{"compound": "Hf₂CTe", "space_group": "No. 166", "method": "r2SCAN", "E_f [eV per atom]": -0.90}
{"compound": "rhombohedral bismuth ferrite", "system": "(10-10) plane strained biaxially by -1%", "method": "LDA", "calculated direct band gap [eV]": 0.999}